molybdenite (MoS2) (No. 194), Re–N defect pair (ReMo–NS), 2H polytype, experimental lattice constants, charge state 0 by r²SCAN (remark: such values missed their lab check, which had only other elements) → ΔE_B(S 2p) relative to the perfect crystal (initial state, mean of 2 atoms 4.0 Å from the defect centre) -0.12 eV, Mo 3d initial-state CLS (binding-energy scale, perfect-crystal reference) of one atom at a distance of 4.0 Å from the defect centre 0.09 eV